DFT results

[PET-OMAD-S (machine-learned potential)] Ga2NAs in P3m1: volume per atom = 16.7 Å3/atom
[r2SCAN+rVV10] (100) TiSi surface in Cmmm, thickness t = 7.2 Å: near-Fermi-level density of states (DOS, window half-width ≈ 0.2 eV) = 0.603 states/eV per atom
[DFT (r2SCAN)] WSSe, neutral S-on-Se antisite in a sheet, 36-atom cell, from the pure elements: defect formation enthalpy ΔHf = -0.55 eV
[DFT (PBEsol)] L12 Mg3In in Pm-3m, neutral In vacancy, 32-site supercell: avg. 1NN radial relaxation around the defect (+ outward, − inward) = -0.009 Å, maximum host-atom displacement = 0.015 Å
[MACE-MPA-0 (machine-learned potential)] WGeSi in Fmm2: formation enthalpy = -0.13 eV per atom
[HSE06@PBE] ZnTe in F-43m: calculated minimum direct energy gap = 1.901 eV; vs experiment: band gap 2.26 eV (cubic, 300 K)
[DFT (PBEsol)] BeGeAsP in Pm, neutral Be-on-Ge antisite (site 2 of 2), 32-atom cell: near-Fermi-level density of states (DOS, window half-width ≈ 0.4 eV) = 0.187 states/eV per atom
[DFT (PBEsol)] ScInGa2O6 in R3: shear modulus (VRH average) = 80.08 GPa, isotropic Young's modulus in the Voigt–Reuss–Hill (VRH) scheme = 211.7 GPa, C11 = 334.7 GPa, C12 = 167.3 GPa